{"compound": "AuAg₂Sn₄", "space_group": "C2/m", "system": "ε_biax = +3% in the (001) plane", "method": "DFT-r2SCAN", "N(E) within ~0.2 eV of EF [states/eV per atom]": 0.410, "strain energy [meV/atom]": 11.02, "⟨σ∥⟩ (tension positive) [GPa]": 2.325}
{"compound": "Sb₂S₂Te", "space_group": "I4/mmm", "method": "WC", "N(E) within ~0.2 eV of EF [states/eV per atom]": 0.325}